Calculated properties

Formula, Case, Method, Remark, Δγ_GB (specific resistance change from the clean GB) [fΩ m²], Sharvin-corrected specific resistance [fΩ m²], Mean reflection coefficient for electrons [%], Landauer–Büttiker conductance per unit area [×10¹⁵ S/m²]
interstitial fluorine impurity at a Σ5 [001](310) symmetric tilt boundary in RuAl (CsCl structure), areal solute density 1.18 atoms/nm², r2SCAN + Landauer transport, this method missed its lab check on pure metals' clean boundaries; may not be converged, 0.030, 2.42, 76.0, 0.3138